Simulation summary

We ran PBEsol on HSE06 geometries on the complex formed by substitutional Bi and substitutional Se in diamond cubic silicon (charge 0, spin 1/2, about C3v symmetry, nucleus: Si with 4 Si at 2.35 to 2.36 Å, 3.85 Å from the atom with the most spin, mean of 3 alike) (remark: probably depends on the cell's size) and found that its atomic spin population (Voronoi partitioning) is 0.010 electrons.

When Os substituting for Zr in m-zirconia (charge 0, spin 1, about C1 symmetry, nucleus: Zr with 7 O at 2.06 to 2.33 Å, 3.36 Å from the atom with the most spin) is calculated with DD-PBE0 on HSE06 geometries, the atomic spin population (Voronoi partitioning) is 0.002 electrons.

We ran r²SCAN on HSE06 geometries on S substituting for O in HfZrO$_4$ (HZO) (Pc) (polar orthorhombic phase, Hf and Zr in alternate (001) planes, charge +3, spin 1/2, on the O site with 2 Hf and 1 Zr at a mean 2.11 Å, about C1 symmetry, nucleus: Hf with 7 O at 2.06 to 2.35 Å and 1 S at 2.97 Å, 2.97 Å from the atom with the most spin) (remark: this charge is never the stable one) and found that its atomic spin population (Voronoi partitioning) is 0.001 electrons.

We ran r²SCAN on HSE06 geometries on Au substituting for Si in zincblende silicon carbide (3C polytype, charge +2, spin 1/2, about C3v symmetry, nucleus: C with 4 Si at 1.87 to 1.89 Å, 2.93 Å from the atom with the most spin, mean of 3 alike) and found that its atomic spin population (Voronoi partitioning) is 0.037 electrons.

We ran r²SCAN on HSE06 geometries on the complex formed by C substituting for O and Sc substituting for Hf in ferroelectric orthorhombic hafnium oxide (charge 0, spin 1/2, on the O site with 3 Hf at a mean 2.10 Å, about C1 symmetry, nucleus: C with 1 O at 1.42 Å, 1 Sc at 2.21 Å and 3 Hf at 2.21 to 2.75 Å, part of the defect and with the most spin) (remark: this charge is never the stable one; the electron may be partly the host's own) and found that its atomic spin population (Voronoi partitioning) is 0.615 electrons.

When the complex formed by Ge substituting for Y and Ge substituting for Y in cubic yttrium oxide (Ia-3) (charge +1, spin 1/2, on the Y site with 6 O at a mean 2.28 Å and the Y site with 6 O at a mean 2.28 Å, about C1 symmetry, nucleus: Y with 6 O at 2.22 to 2.48 Å, 3.69 Å from the atom with the most spin) is calculated with r²SCAN on HSE06 geometries (remark: this charge is never the stable one), the atomic spin population (Voronoi partitioning) is 0.007 electrons.

When the complex formed by N substituting for P and the H interstitial in cubic indium phosphide (F-43m) (charge 0, spin 1/2, about C3v symmetry, nucleus: P with 4 In at 2.55 to 2.56 Å, 6.34 Å from the atom with the most spin, mean of 3 alike) is calculated with DD-PBE0 on HSE06 geometries, the atomic spin population (Voronoi partitioning) is 0.017 electrons.

When La substituting for Hf in zircon-type hafnium silicate (charge 0, spin 1/2, about C1 symmetry, nucleus: Si with 4 O at 1.61 to 1.66 Å, 2.85 Å from the atom with the most spin) is calculated with DD-PBE0 on HSE06 geometries (remark: the defect's images may have set the spin's place), the atomic spin population (Voronoi partitioning) is -0.004 electrons.

We ran PBEsol on HSE06 geometries on the complex formed by B substituting for Al and Zr substituting for Al in wurtzite aluminum nitride (P6$_3$mc) (charge 0, spin 1/2, about C1 symmetry, nucleus: Al with 4 N at 1.89 to 1.91 Å, 5.31 Å from the atom with the most spin) and found that its atomic spin population (Voronoi partitioning) is 0.005 electrons.

When substitutional Mg in diamond-cubic germanium (Fd-3m) (at the measured lattice, charge -1, spin 1/2, about Cs symmetry, nucleus: Ge with 3 Ge at 2.42 Å and 1 Mg at 2.57 Å, with the most spin) is calculated with r²SCAN on HSE06 geometries (remark: not fully relaxed; probably depends on the cell's size; sensitive to the k-mesh), the atomic spin population (Voronoi partitioning) is 0.166 electrons.

When the complex formed by Si substituting for Ga and a Ga vacancy in 3C-gallium phosphide (charge +1, spin 3/2, about Cs symmetry, nucleus: P with 3 Ga at 2.35 to 2.36 Å, with the most spin) is calculated with PBEsol on HSE06 geometries (remark: the ground state is unsure; not a gapped ground state in this method), the atomic spin population (Voronoi partitioning) is 0.502 electrons.

When the complex formed by C substituting for Al and Mg substituting for Al in alpha-alumina (charge +3, spin 3/2, about C1 symmetry, nucleus: C with 3 O at 1.28 to 1.31 Å, part of the defect, 2.8 Å from the atom with the most spin) is calculated with r²SCAN on HSE06 geometries (remark: the ground state is unsure), the atomic spin population (Voronoi partitioning) is 0.005 electrons.